Simulation summary

[OFR2] CaNiO2 (space group Pmmn), at 2 GPa: magnetization M = 0.50 μ_B/atom